Simulation summary

Q: What does r2SCAN+rVV10 give for a surface W atom (bonded to 10 W, and to N and C of the adsorbate; 0.1 Å above the adsorbate-free surface's top heavy atom) beside reacted SiH2(NEt2)2 (split into C8H21N2Si (on W) and H (on W)) on bare W(110) (coverage 0.67 per nm²) (remark: other products may be lower)?
A: The shortest bond length W-W is 2.74 Å, the longest bond length W-W is 3.19 Å, the bond length W-N (to the adsorbate) is 2.21 Å and the bond length W-C (to the adsorbate) is 2.35 Å.